First-principles data

Task: estimate the PBEsol + defect scattering theory result for N(i) in rhodium aluminide (Pm-3m) (remark: not checked against measurements; another form has nearly the same energy).
Answer: specific residual resistivity (dilute limit) 36.4 μΩ cm per at.%

Q: What does DFT (PBEsol) give for the band of the antisymmetric Si-N stretch of NH bonded to two Si (mixed with the Si-O stretch of OH bonded to Si; 2 modes per cell) on NH2/OH/NH-terminated amorphous Si2N2O (1.7, 3.4 and 3.4 groups/nm², respectively) (1.2 nm² cell) (remark: not checked against measurements; one small patch, and a learned potential made the glass)?
A: The absolute IR intensity A per cell (E-field perpendicular to the surface) is 53 km/mol.

Q: What does HISS give for a V_O centre in the near-interface region of the SiO2/4H-SiC(11-20) system (3.1 Å into the amorphous SiO2 from interface 1, at a site bonded to 2 Si) (remark: one site in one model; shallow levels aren't counted)?
A: The stable charge state q for all Fermi levels in the 4H-SiC gap is 0.00 e.

Task: estimate the DFT (r2SCAN) result for glide on (110) with slip vector 1/2[1-10] in indium antimonide (F-43m) (remark: not checked against measurements).
Answer: unstable stacking energy, atoms relaxed laterally as well as along the fault normal 769 mJ/m² and position of the unstable stacking fault as a fraction of the slip vector (normal and lateral relaxation) 0.5

Q: What does r²SCAN+rVV10 give for Ir adatom on free-standing h-BN monolayer with one 90°-rotated bond (Stone-Wales defect) (where it lands from above) (remark: this method missed its lab check; the atom heals the defect)?
A: The h above the central plane of the sheet is 2.14 Å.

Q: What does HSE06-D3(BJ)//r²SCAN+rVV10 give for the etch reaction MgCl2(s) + Hhfac(g) → MgCl(hfac)(g) + HCl(g) of MgCl2 in its bulk form (R-3m) (remark: only r2SCAN+rVV10 has a lab check's verdict)?
A: The energy change of the overall reaction per etched atom is 2.12 eV.

Q: What does CCSD(T)//PBE0-D3(BJ) give for the gas-phase reaction Ti(OMe)3(OEt) → TiH(OMe)3 + MeCHO (remark: not checked against measurements)?
A: The reaction enthalpy ΔHr at T = 298 K is 212.0 kJ mol⁻¹.

Task: estimate the HSE06 (partly with r²SCAN force constants) + T-matrix and Boltzmann transport result for the N vacancy in β-silicon nitride (2c (on the threefold axis) N site, charge +1, no free-carrier scattering, 1e20 defects/cm³, 300 K, relaxation-time approximation) (remark: the same calculation in r2SCAN missed its lab check on dopants that give free carriers; the defect's scattering is probably a little low; this method makes the pure crystal's conductivity far too high; a lower structure may have been missed; this charge state may not be the stable one).
Answer: ν at 50% cumulative κL 3.4 THz and phonon MFP at 50% thermal conductivity accumulation 370 nm

Q: What does r²SCAN+rVV10 give for Hf0.5Zr0.5O2 with the monoclinic P21/c structure and 3.12% cationic substitution by Ti (stress-free, one quasi-random Zr16Hf15TiO64 cell) (remark: not checked against measurements)?
A: The K_VRH is 179 GPa and the GH is 97 GPa.

Task: estimate the harmonic transition-state theory on optB88-vdW//rev-vdW-DF2 result for the reaction Ir(cyclo[CCH2CH2CHCHCH2CH2CH])* → Ir* + cyclo[CCH2CH2CHCHCH2CH2CH]* on Si-terminated IrSi(011) (axes b < a < c) (remark: the same calculation in rev-vdW-DF2 missed its lab check on barriers; only an estimate, as no saddle converged).
Answer: log₁₀ of the forward rate constant kf (s⁻¹) at 200 °C -2.8, log₁₀ of the forward rate constant kf (s⁻¹) at 300 °C 0.0, log₁₀ of the forward rate constant kf (s⁻¹) at 400 °C 1.9 and log₁₀(k_−1/s⁻¹), reverse step, per site with θ = 1 for each reacting adsorbate, T = 300 °C 13.1

Task: estimate the HISS result for interstitial H near the interface of Hf0.5Zr0.5O2/SiO2 on Si(001) (1.5 Å into the amorphous Hf0.5Zr0.5O2 from interface 3, the second interface of SiO2 with Hf0.5Zr0.5O2, bonded to 1 O at charge +1, bonded to 1 Hf at charge -1) (remark: one site in one model; the same calculation in HSE06 missed its lab check).
Answer: ε(+1/-1) − E_VBM, Si 1.02 eV

Q: What does HSE06 on r²SCAN+rVV10 geometries give for polar orthorhombic (Pca21) Hf0.5Zr0.5O2 with V on 12.5% of the cation sites and compensating vacancies on 3.12% of the cation sites (stress-free, one quasi-random Zr14Hf13V4O64 cell, uniform polarization reversal with the polar and spacer layers swapping roles) (remark: not checked against measurements)?
A: The polarisation switching barrier is 40.1 meV per formula unit.

Task: estimate the PBEsol on r²SCAN+rVV10 geometries result for the Ruddlesden-Popper phase Sr3Ti2O7 with 4 Pb substituted for Sr in a cell of 2 formula units (lowest arrangement found, stress-free, space group C2/m, the ideal Ruddlesden-Popper cell's axes a ≤ b) (remark: not checked against measurements; functionals give different space groups).
Answer: mean Born effective charge Z*aa of Ti 6.42 e, average Z*bb(Ti) 5.54 e, mean cc component of the Born effective charge tensor of Ti 6.43 e, mean Born effective charge Z*aa of O -3.27 e, average Z*bb(O) -2.79 e and mean cc component of the Born effective charge tensor of O -3.22 e

Task: estimate the scalar-relativistic MP2 result for a free pair of neutral neon and tungsten atoms (lowest electronic state found, relative to the separate atoms) (remark: not checked against measurements).
Answer: potential energy of interaction with the atoms 0.3 Å apart 4538.6 eV, potential energy of interaction with the atoms 0.35 Å apart 3008.6 eV, potential energy of interaction with the atoms 0.4 Å apart 2075.8 eV, potential energy of interaction with the atoms 0.45 Å apart 1478.8 eV, potential energy of interaction with the atoms 0.5 Å apart 1074.8 eV and potential energy of interaction with the atoms 0.6 Å apart 583.6 eV

Q: What does rev-vdW-DF2 give for I-for-Se substitution in a freestanding 1T-phase PtSe2 monolayer (remark: not checked against measurements)?
A: The E_f (q = 0) vs. solid I and solid Se is 1.05 eV.

Q: What does a collision-limit estimate on ωB97M-V//PBE0-D3(BJ) give for the gas-phase reaction NH2I → NHI + H (remark: not checked against measurements)?
A: The log10 k∞ (s⁻¹), upper bound, 200 °C is -27.5, the log10 k∞ (s⁻¹), upper bound, 300 °C is -19.8 and the log10 k∞ (s⁻¹), upper bound, 400 °C is -14.3.

Q: What does hybrid DFT (HSE06) give for the C(Ge)–Vac(Ge) center in diamond-cubic germanium (Fd-3m) (net spin 0 μB at charge 0 and 1 μB at charge -1) (remark: the spin is unsure; may be a broken-symmetry spin state; such values missed their lab check)?
A: The effective mode energy in charge state 0, one-dimensional 0/-1 configuration coordinate is 11 meV, the E(q = -1, Req of q = 0) − E(q = -1, Req of q = -1) is 0.14 eV, the dimensionless Huang–Rhys coupling constant S for the defect relaxing in charge state -1 from its charge 0 geometry is 11 and the effective mode energy in charge state -1, one-dimensional 0/-1 configuration coordinate is 13 meV.

Q: What does DFT (r2SCAN) give for Si (Fd-3m) with Bi on 3.12% of the Si sites (1.5×10²¹ cm⁻³) (periodic array of neutral dopants, at the undoped r2SCAN lattice)?
A: The mean stress-free linear lattice strain is 0.714 % and the linear lattice strain per unit dopant concentration is 4.61 Å³.

Q: What does rev-vdW-DF2//r²SCAN+rVV10 give for TiCl4 on bare alpha-Al2O3(0001) (coverage 0.73 per nm², intact) (remark: not checked against measurements; partly dissociated, with a bond stretched by over 18%)?
A: The adsorption energy (negative if bound) is -3.15 eV.

Q: What does ωB97M-V/SMD//B3LYP-D4 give for Si nitride Si-N bond cleavage by H2F3⁻ (SiF3-N(SiH3)2 cluster, aqueous phase) (3 further explicit waters, etchant at 1 mol/L, associative path) (remark: this method missed its lab check; ωB97M-V's Si-N barriers are far below those from measured etch rates)?
A: The gas-phase electronic component of the free-energy barrier at 25 °C is -62.2 kJ mol⁻¹, the implicit-solvent correction to the activation free energy at 25 °C is 19.6 kJ mol⁻¹, the zero-point energy contribution to the Gibbs free energy of activation at 25 °C is 11.6 kJ mol⁻¹, the thermal correction to ΔH‡ at 25 °C (ZPE not included) is 1.4 kJ mol⁻¹ and the entropic contribution (−TΔS‡) to the Gibbs free energy of activation at 25 °C is 55.8 kJ mol⁻¹.

Task: estimate the DFT (r2SCAN) result for Be(i) diffusion in wurtzite gallium nitride (path: the lowest for long-range travel within one plane, charge +2) (remark: not checked against measurements).
Answer: migration barrier 0.82 eV

Task: estimate the optB88-vdW//rev-vdW-DF2 result for the loss of one H atom from adsorbed HN(CH3)2 to the Cu(111) surface, leaving N(CH3)2* and H* (remark: not checked against measurements).
Answer: energy of reaction with all species adsorbed separately 0.76 eV

Q: What does transition-state theory on ωB97M-V//r²SCAN+rVV10 give for (benzene)(1,3-cyclohexadiene)ruthenium adsorbed on a full inhibitor layer of (dimethylamino)trimethylsilane (bound by SiMe3(NMe2) + H* → SiC3H9* + C2H7N; 0.7 per nm²) on SiOCH, modeled as methylated amorphous SiO2 with 2.8 Si-CH3 and 1.4 OH per nm² (1.45 nm² cell) (remark: not checked against measurements; one patch of a glass that a learned potential made; the slab may have a lower form; with estimated vibrations)?
A: The Arrhenius desorption activation energy of the intact molecule at 250 °C is 0.61 eV, the log10 k_des (k_des in s⁻¹) for desorption of the intact molecule at 150 °C is 10.6, the log10 k_des (k_des in s⁻¹) for desorption of the intact molecule at 250 °C is 12.0 and the log10 k_des (k_des in s⁻¹) for desorption of the intact molecule at 350 °C is 13.0.

Task: estimate the r²SCAN+rVV10 result for a stack of α-In2Se3 (fourfold side down), α-In2Se3 (fourfold side up) and α-In2Se3 (fourfold side down) (bottom to top) in AbBcA BcAaB AbBcA stacking (sites lettered from the bottom, anions in capitals) (remark: not checked against measurements).
Answer: vdW gap d_vdW between layers 1 and 2 from the bottom (atomic plane to atomic plane) 3.019 Å and vdW gap d_vdW between layers 2 and 3 from the bottom (atomic plane to atomic plane) 3.172 Å

Task: estimate the DFT (r2SCAN) result for Ga(Hf) in ordered Hf0.5Zr0.5O2 (Pc) (polar orthorhombic phase, Hf and Zr in alternate (001) planes, charge -1) (remark: such values missed their lab check).
Answer: initial-state ΔBE(O 1s) vs. defect-free crystal (single atom at r = 1.9 Å from defect center) -0.12 eV, mean initial-state O 1s binding energy shift of 2 atoms at 2.0 Å from the defect centre, relative to the pristine crystal -0.18 eV, initial-state O 1s BE shift vs. pristine bulk (one atom at 2.1 Å from the defect center, lower-valued of 2 distinct environments there) -0.32 eV, O 1s BE shift vs. defect-free bulk in the initial-state approximation (single atom 2.1 Å from the defect centre, higher-valued of 2 environments at this distance) -0.23 eV, initial-state ΔBE(O 1s) vs. defect-free crystal (single atom at r = 2.3 Å from defect center) -0.34 eV and initial-state ΔBE(O 1s) vs. defect-free crystal (single atom at r = 2.7 Å from defect center) -0.63 eV

Task: estimate the LAK on r²SCAN geometries result for an O atom (bonded to 2 Ga and 1 Zn at 1.82 to 1.98 Å) in amorphous InGaZnO_x (In/Ga/Zn molar ratio 1/4/1) (defect-free, quenched sample 2) (remark: such values missed their lab check; a learned potential made the glass; the sign means little, as η is near 1).
Answer: ¹⁷O quadrupole coupling C_Q (eQV_zz/h) 3.70 MHz

Task: estimate the PBE0-D3(BJ)//ωB97X-D3(BJ) result for the gas-phase ion-pair formation e⁻ + MoO2Cl2(py) → MoO2Cl2⁻ + pyridine⁺ + e⁻ (py: pyridine) (remark: not checked against measurements).
Answer: thermochemical reaction threshold ΔE(0 K) 7.13 eV

Task: estimate the r²SCAN-D4//rev-vdW-DF2 result for gaseous La2(C4H14NSi2)6 in the saturated vapor over solid La2(C4H14NSi2)6 (C4H14NSi2 has SMILES C[SiH](C)[N-][SiH](C)C) (molecular crystal, space group P-1, 2 formula units per primitive cell) (remark: the same calculation in rev-vdW-DF2 missed its lab check on differences between like compounds; melting and decomposition are ignored; this method overstates metal-organics' vapor pressures, on average over tenfold).
Answer: amount fraction at the temperature at which the equilibrium vapour pressure is 1 Torr 2.6e-05

Task: estimate the RPBE ΔSCF on r²SCAN+rVV10 geometries result for an N atom (in H6NSi3; bonded to 3 Si, and to Mo of the surface) of reacted trisilylamine (split into H7NSi3 (on Mo) and 2 × H (on Mo)) on clean Mo(110) (coverage 0.89 per nm²) (remark: not checked against measurements; other products may be lower).
Answer: N 1s CLS relative to N coordinated to 3 Si in an isolated SiH3(NSi2H6) molecule, with the pre-adsorption surface work function added -2.05 eV

Q: What does LAK on r²SCAN geometries give for a Zn atom (bonded to 4 O; 3.30 Å from the defect) at an O vacancy (charge +2; the missing O was bonded to 2 In and 2 Zn; nearest metals Zn at 2.3 Å, In at 2.6 Å, Zn at 2.8 Å, In at 2.8 Å and Ga at 3.1 Å) in amorphous InGaZnO_x (In/Ga/Zn molar ratio 5/1/3) (remark: such values missed their lab check; a learned potential made the glass; includes a lasting rearrangement of the glass)?
A: The C_Q(⁶⁷Zn) is -21.6 MHz.

Task: estimate the DFT (r2SCAN) result for Rh(Mg) in magnesium oxide (Fm-3m) (charge +1).
Answer: Rh displacement from the ideal lattice site 0.00 Å

Task: estimate the ωB97M-V/SMD//B3LYP-D4 result for the aqueous cleavage of the In-O bond of In(OH)2(H2O)-OSn(OH)3 (a cluster model of an oxide of In, Ga, Zn or Sn, such as IGZO or ITO) by F⁻ (3 further explicit waters, etchant at 1 mol/L, a path on which the metal first binds the new group) (remark: this method missed its lab check; includes the metal's uptake of water; the metal may hold too few waters; forms with a further bridge, which can be much lower, were left out).
Answer: E_elec(RC) rel. to isolated reactants -174.6 kJ mol⁻¹, ΔE‡_el (separated reactants → TS1, In-F bond formation) -137.8 kJ mol⁻¹, electronic energy, with respect to the isolated reactants, of the intermediate with the bond unbroken and a new group other than H2O bound to the metal centre -191.2 kJ mol⁻¹, ΔE(TS2, In–O cleavage) relative to separated reactants -146.5 kJ mol⁻¹ and electronic energy of the post-reaction complex with respect to the separated reactants -151.6 kJ mol⁻¹